Computed values

Calculations on Co3C (space group Pnma) with r2SCAN meta-GGA yield an E(lowest non-altermagnetic order) − E(lowest altermagnetic order) of -80.4 meV per magnetic atom.
Calculations on FeReSi (space group Ama2, No. 40) with r2SCAN meta-GGA yield an E(lowest non-altermagnetic order) − E(lowest altermagnetic order) of -9.5 meV per magnetic atom.
With r²SCAN+U, we obtain for BeCu2O3 (space group P-4m2, No. 115) an E(lowest non-altermagnetic order) − E(lowest altermagnetic order) of -1.5 meV per magnetic atom.
Calculations on CuMoO3 (space group C2/c) with r²SCAN+U yield an E(lowest non-altermagnetic order) − E(lowest altermagnetic order) of -233.7 meV per magnetic atom.
Calculations on CoNi3 (space group Pmma, No. 51) with r2SCAN meta-GGA yield an E(lowest non-altermagnetic order) − E(lowest altermagnetic order) of -78.9 meV per magnetic atom.
Calculations on Cs4Pb2CoMnF12 (space group C2) with r2SCAN meta-GGA yield an E(lowest non-altermagnetic order) − E(lowest altermagnetic order) of 1.3 meV per magnetic atom, a mean altermagnetic band splitting of 0.014 eV and a maximum altermagnetic spin splitting of 0.25 eV.
With r²SCAN+U, we obtain for Ti2IrO6 (space group P21/c) an E(lowest non-altermagnetic order) − E(lowest altermagnetic order) of 0.0 meV per magnetic atom.
Calculations on FeGeO5V (space group C2/c, No. 15) with r²SCAN+U yield an E(lowest non-altermagnetic order) − E(lowest altermagnetic order) of -1.0 meV per magnetic atom.
With r2SCAN meta-GGA, we obtain for orthorhombic FeMnP (space group Pnma, No. 62) an E(lowest non-altermagnetic order) − E(lowest altermagnetic order) of -14.8 meV per magnetic atom.
Calculations on O2RbV (space group Ima2, No. 46) with r²SCAN+U yield an E(lowest non-altermagnetic order) − E(lowest altermagnetic order) of -14.6 meV per magnetic atom.
Calculations on CuNa2O4Si (space group P42/m, No. 84) with r²SCAN+U yield an E(lowest non-altermagnetic order) − E(lowest altermagnetic order) of -3.8 meV per magnetic atom.
With r2SCAN meta-GGA, we obtain for Al5Fe4 (space group I4/mmm, No. 139) an E(lowest non-altermagnetic order) − E(lowest altermagnetic order) of -13.3 meV per magnetic atom.